DFT results

DFT-PBEsol run on trigonal Ba1 P2 Pt2 Y1 [#164] finished: density of states within about 0.4 eV of the Fermi level = 0.352 states/eV per atom
DFT (r2SCAN) run on tetragonal Mo1 Ta1 W1(110) slab [#107], 13.5 Å thick film finished: surface energy = 3.17 J/m2
OFR2 run on monoclinic ordered MgHf₀.₅Ti₁.₅O₅ [#8], vanadium substituting for Ti (site 3 of 3), 16.7% V doping finished: net spin moment of the cell = 0.999 μB, largest spin moment on one atom = 0.930 μB
DFT (LDA) run on monoclinic Ge1 Si2 Sn3(010) slab [#8], hydrogen-terminated film, 4.2 Å thick finished: electron affinity = 3.10 eV
DFT (r2SCAN) run on Fr2SnI4 [I4/mmm] finished: mean electron effective mass = 0.17 m_e
PBE0 run on BiSb5Te9 [P3m1] finished: calculated widest gap near the Fermi level = 0.935 eV, calculated gap between filled and empty levels = 0.935 eV
hybrid DFT (HSE06) run on cubic In1 Li2 Mg1(110) slab [#225], 11.7 Å thick film (remark: doubtful: it includes the strain energy of another functional's geometry) finished: surface energy = 0.70 J/m2
PET-OMat-S (machine-learned potential) run on tetragonal Mn1 Rh4 Ti5(110) slab [#123], 6.3 Å thick film finished: surface energy = 1.98 J/m2
HISS run on ceria (CeO₂) [#225], (111) facet, 9.3 Å thick film finished: electron affinity = 3.58 eV; vs measured: CeO2 (Fm-3m): electron affinity 4 eV (from conduction band minimum versus vacuum)
DFT-PBEsol run on WC-type ZrSe finished: volume = 19.4 Å³/atom
DFT-PBEsol run on monoclinic ordered Al₀.₂₅In₀.₅Ga₀.₂₅P₀.₂₅As₀.₇₅ [#8] finished: energy of mixing from In3GaPAs3 and Al3GaPAs3 in the P3m1 structure = 4.186 meV/atom
DFT-PBEsol run on rhombohedral ordered GaAs₀.₃₇₅P₀.₁₂₅Sb₀.₅ [#166] finished: density of states within about 0.4 eV of the Fermi level = 0.430 states/eV per atom, energy of mixing from Ga2PSb and Ga2AsSb in the C2/m structure = 3.068 meV/atom
r2SCAN+rVV10 run on Sr2IrNi [R3m], Rh substituting for Ir, 1 in 7 finished: density of states within about 0.4 eV of the Fermi level = 1.141 states/eV per atom
DFT-PBEsol run on rhombohedral As1 La2 Te1(10-10) slab [#166], 11.4 Å thick film finished: surface energy = 1.19 J/m2
TM run on tetragonal Al8 Co4 Sc1 [#139] finished: density of states within about 0.4 eV of the Fermi level = 0.682 states/eV per atom
MGGAC run on Na2PbMnCl6 [R3], neutral Mn-on-Cl antisite (site 2 of 2), 30-atom cell finished: net spin moment of the cell = 18.98 μB, largest spin moment on one atom = 4.596 μB
HSE12s run on orthorhombic Al2 B1 P3(100) slab [#44], 7.2 Å thick film finished: ionization energy = 6.09 eV
mBEEF run on NbIr [P4/mmm], Zr substituting for Ir, 1 in 16 finished: density of states within about 0.4 eV of the Fermi level = 0.708 states/eV per atom
HISS run on YAgAl4Ge2 [R-3m], (11-20) surface, 6.3 Å film (remark: doubtful: it includes the strain energy of another functional's geometry) finished: surface energy = 1.07 J/m2
hybrid DFT (HSE06) run on tetragonal ordered PdIn₀.₅Al₀.₅(110) slab [#123], 8.6 Å thick film finished: calculated band gap = 0.00 eV
LAK run on rhombohedral Au1 Mg4 Sn1 [#166], neutral Oᵢ center, 24-atom simulation cell finished: density of states within about 0.4 eV of the Fermi level = 0.357 states/eV per atom
hybrid DFT (HSE06) run on MgCdSeTe [R3m], (11-20) surface, 6.6 Å film finished: mean distance to the nearest neighbour = 2.617 Å, distance between the film's outermost nuclei = 5.036 Å, shortest distance between two atoms = 2.518 Å
mTASK run on hexagonal Be1 Na1 P1(11-20) slab [#187], 20.1 Å thick film finished: calculated smallest direct gap = 2.184 eV
hybrid DFT (HSE06) run on orthorhombic Ag1 Al2 Cu2 Pt3 [#47], Cd_Cu center, sublattice concentration 1/8 finished: density of states within about 0.4 eV of the Fermi level = 0.207 states/eV per atom
LAK run on IrAl3 [P63/mmc], Hf substituting for Ir, 25% Hf finished: density of states within about 0.4 eV of the Fermi level = 0.293 states/eV per atom
optB88-vdW run on tetragonal Ir2 Sb1 Sn1 Sr1 [#129], As_Sn center, 25% As doping finished: density of states within about 0.4 eV of the Fermi level = 0.577 states/eV per atom
WC run on In5AsSb4 [I-4], (100) surface, 15.2 Å film finished: electron affinity = 3.59 eV
r2SCAN+rVV10 run on hexagonal Ag1 In3 La3 Rh2(10-10) slab [#189], 13.1 Å thick film finished: surface energy = 1.23 J/m2
hybrid DFT (HSE06) run on trigonal As2 Ga1 In5 P4 [#156] finished: calculated widest gap near the Fermi level = 0.961 eV, calculated gap between filled and empty levels = 0.961 eV
r2SCAN+SOC run on tetragonal Cu1 Ir2 Nb1(100) slab [#139], 7.9 Å thick film finished: density of states within about 0.2 eV of the Fermi level = 0.757 states/eV per atom
r2SCAN+D3(BJ)-ATM run on tetragonal ordered Sr₂.₅Ca₀.₅Zn₂ [#123] finished: density of states within about 0.2 eV of the Fermi level = 0.787 states/eV per atom
hybrid DFT (HSE06) run on orthorhombic Mn5 Nb6 Ru1 [#71] (remark: doubtful: it includes the strain energy of another functional's geometry) finished: formation energy = 0.36 eV/atom